{"compound": "triclinic SnCdAsP", "space_group": "P1", "method": "HSE06", "remark": "doubtful: it includes the strain energy of another functional's geometry", "relative energy vs. I212121 ordering [meV per atom]": 2.585}
{"compound": "TiSSe", "space_group": "Pc", "method": "r2SCAN", "relative energy vs. I212121 ordering [meV per atom]": 0.631}
{"compound": "triclinic AlCuSTe", "space_group": "P1", "method": "MS0", "remark": "doubtful: it includes the strain energy of another functional's geometry", "relative energy vs. I212121 ordering [meV per atom]": 45.58}